1. Ag3Sn3Ge2P6 (I-43m, No. 217): r2SCAN meta-GGA formation enthalpy -0.01 eV per atom
2. Mn3(SeO3)4 (P-1, No. 2): r2SCAN+U+rVV10 bulk modulus 29 GPa